Computed values

[HISS] a C dangling bond (backed by three Si) with added F near the interface of Al2O3 on 4H-SiC(0001), 1.0 Å into the 4H-SiC from interface 2, the C face, (000-1), of 4H-SiC against Al2O3 (remark: one site in one model; the site was built around H, so may be tight; a lower structure may be missing; involves a charge that breaks a bond of the interface's own; not checked against measurements): binding energy (positive if bound) relative to a free F atom (Fermi level at mid-gap of 4H-SiC) = 5.09 eV
[HISS] O vacancy with added F near the interface of SiO2 on the polar faces of 4H-SiC (model 3), in a-SiO₂ 0.8 Å from interface 1, the Si-face 4H-SiC(0001)/a-SiO₂ interface (remark: one site in one model; the passivant doesn't stay bonded at the defect; not checked against measurements): binding energy (positive if bound) relative to a free F atom (charge 0 before and after) = 4.58 eV, binding energy (positive if bound) relative to a free F atom (Fermi level at mid-gap of 4H-SiC) = 4.58 eV, binding energy (positive if bound) relative to a free F atom (Fermi level at the CBM of 4H-SiC) = 5.46 eV